SevenNet-0+D3(BJ) (machine-learned potential) predicts that YBi2Cu3O6 in C2/m, #12 has an E_f of -1.39 eV per atom.
vdW-DF gives Ga16BiSe15 in P3m1 a theoretical energy gap between occupied and unoccupied states of 0.000 eV.
optB86b-vdW gives As(Te) in Cu2CdGeTe4 in I-42m, #121 (substituted fraction x = 1/16) (remark: doubtful: it includes the strain energy of another functional's geometry) a substitution energy of 0.53 eV.
r2SCAN meta-GGA predicts that the (001) face of LaZrCu in Cmcm, #63 (9.9 Å thick film) has an electron work function of 3.37 eV.
MS-PBEl predicts that the (110) face of WPt3Cu2 in P4/mmm, #123 (7.8 Å thick film) has an electron work function of 4.97 eV.
r2SCAN meta-GGA predicts that P(Se) (6-fold site) in SrYAuSe3 in Cmcm, #63 (substituted fraction x = 1/18) has a lattice parameter a of 4.160 Å, a unit-cell edge length b of 13.84 Å, a unit cell dimension c of 10.64 Å, a mean distance between the dopant and its 6 nearest neighbours of 2.772 Å and a relative change in mean atomic volume of -0.077 %.
AM05 predicts that Bi(Ge) (site 1 of 3) in ordered Sn0.4Ge0.3Si0.3 in Cm, #8 (substituted fraction x = 1/9) has an average DOS within approximately ±0.4 eV of the Fermi level of 0.200 states/eV per atom.
HSE06 hybrid DFT gives Ru(Ir) in Sc2Ir in Fd-3m, #227 (substituted fraction x = 1/8) an average DOS within approximately ±0.4 eV of the Fermi level of 0.658 states/eV per atom.
r2SCAN meta-GGA predicts that Zn(Ga) (site 1 of 3) in Ga3Al5P7As in R3m, #160 (substituted fraction x = 1/9) has a theoretical largest E_g near the Fermi energy of 1.536 eV and a theoretical energy gap between occupied and unoccupied states of 0.000 eV.
r2SCAN meta-GGA predicts that V(Fe)⁰ (site 2 of 2) in MgFe2 in P63/mmc, #194 (36-atom supercell) has an average outward movement of the atoms coordinating the defect site of -0.021 Å and a maximum host-atom displacement Δr_max of 0.078 Å.
r2SCAN+rVV10 gives the (001) face of Y4RhNi in C2/c, #15 (7.6 Å thick film) an electron work function of 3.32 eV.
SevenNet-0 (machine-learned potential) predicts that Zr substituting for Ta in Ta2W2MoN5 in P-6m2 (1 in 8) has a substitution energy of -0.96 eV.
DFT (PBEsol) predicts that Ti(Pt) in L12-ordered CoPt3 (substituted fraction x = 1/24) (remark: doubtful) has a net magnetic moment of the simulation cell (spin only) of 19.65 μB.
MEAM (force field) predicts that Mn5Fe in P-6m2, #187 has a K_0 of 135 GPa.
HSE06 hybrid DFT gives MoAu5 in Amm2, #38 a net spin moment of 0.26 μB per atom.
r2SCAN+D4 predicts that a free-standing 2D crystal of In3Ga3SeTe5 in Cm, #8 (layer number N = 1) (remark: doubtful) has a valence band maximum below the vacuum level of 5.31 eV.